Compound; Symmetry; Theory; Result
orthorhombic PdS3Y4; No. 65; DFT (r2SCAN); "elastic stiffness constant C44 36.2 GPa; elastic stiffness constant C55 75.8 GPa; elastic stiffness constant C66 31.3 GPa"
tetragonal Cu6Se8TiV; No. 115; DFT (r2SCAN); "elastic stiffness constant C11 60.3 GPa; elastic stiffness constant C12 28.6 GPa; elastic stiffness constant C13 18.0 GPa; elastic stiffness constant C33 71.8 GPa; elastic stiffness constant C44 17.5 GPa; elastic stiffness constant C66 26.7 GPa"
triclinic Cu3O8P2; No. 2; DFT (r2SCAN); "elastic stiffness constant C45 -9.5 GPa; elastic stiffness constant C46 8.4 GPa; elastic stiffness constant C56 -14.4 GPa"
TaP2O7; P21; DFT (r2SCAN); elastic stiffness constant C46 -27.1 GPa
monoclinic ordered Mg3In0.5Ga0.5; No. 12; DFT (r2SCAN); elastic stiffness constant C46 -1.0 GPa
monoclinic BaMoN3; No. 12; DFT (r2SCAN); elastic stiffness constant C46 24.9 GPa
tetragonal B2CCeIr2; No. 139; DFT (r2SCAN); "elastic stiffness constant C11 352 GPa; elastic stiffness constant C12 185 GPa; elastic stiffness constant C13 179 GPa; elastic stiffness constant C33 353 GPa; elastic stiffness constant C44 49.6 GPa; elastic stiffness constant C66 166 GPa"
monoclinic C12H14Cl2N2Sn; No. 14; r2SCAN+rVV10; "elastic stiffness constant C11 26.3 GPa; elastic stiffness constant C12 29.4 GPa; elastic stiffness constant C13 10.3 GPa; elastic stiffness constant C22 74.2 GPa; elastic stiffness constant C23 7.7 GPa; elastic stiffness constant C33 14.7 GPa"
monoclinic C3Nb2Ti2; No. 12; DFT (r2SCAN); "elastic stiffness constant C11 383 GPa; elastic stiffness constant C12 110 GPa; elastic stiffness constant C13 154 GPa; elastic stiffness constant C22 428 GPa; elastic stiffness constant C23 111 GPa; elastic stiffness constant C33 449 GPa"
orthorhombic CuLa2PdZn4; No. 38; DFT (r2SCAN); "elastic stiffness constant C11 95.4 GPa; elastic stiffness constant C12 80.7 GPa; elastic stiffness constant C13 41.6 GPa; elastic stiffness constant C22 124 GPa; elastic stiffness constant C23 60.9 GPa; elastic stiffness constant C33 118 GPa"
monoclinic Ca2Ga3Zn; No. 8; DFT (r2SCAN); elastic stiffness constant C46 12.3 GPa
Sc6RhZn5; Cmmm; DFT (r2SCAN); "elastic stiffness constant C44 70.2 GPa; elastic stiffness constant C55 68.9 GPa; elastic stiffness constant C66 32.4 GPa"